- Pt2Si in P-62m: HSE06 + spin-orbit coupling undoped Seebeck coefficient (a, 300 K) 4 μV/K, undoped Seebeck coefficient (a, 600 K) 8 μV/K, undoped Seebeck coefficient (a, 900 K) 10 μV/K, undoped Seebeck coefficient (c, 300 K) 12 μV/K, undoped Seebeck coefficient (c, 600 K) 25 μV/K, undoped Seebeck coefficient (c, 900 K) 35 μV/K
- LaGaOS2 in Pca21: r2SCAN rms displacement at 298 K (O, a) 0.082 Å, rms displacement at 298 K (O, b) 0.094 Å, rms displacement at 298 K (O, c) 0.081 Å, rms displacement at 298 K (S, a) 0.102 Å, rms displacement at 298 K (S, b) 0.090 Å, rms displacement at 298 K (S, c) 0.096 Å